Calculated properties

With RPBE on rescaled r2SCAN geometries, we obtain for interstitial O paired with Cu substituting for Mo in Mo (space group Im-3m) (supercell with 108 lattice sites) (remark: not checked against measurements; the interaction reaches far, so further shells and periodic images may matter) an E_b of the most stable configuration found (E_b > 0 for attraction) of 0.873 eV.
Calculations on interstitial B paired with Ti substituting for Ru in Ru (space group P63/mmc) (96-site supercell, pair separation 3.57 Å, 2 common host neighbors, B coordinated by 6 Ru) with PBEsol on rescaled r2SCAN geometries (remark: not checked against measurements) yield a binding energy (positive for attraction) of 0.087 eV.
Calculations on the Ag-S pair (Ag on Cu's site and S on Cu's site) in Cu (space group Fm-3m) (108-site supercell, 4.38 Å apart, on lattice sites 4.37 Å apart, sharing 2 host neighbours) with PBEsol on rescaled r2SCAN geometries (remark: the same calculation in r2SCAN missed its lab check on indium's pairs in Cu and Ag) yield a binding energy (positive for attraction) of 0.008 eV.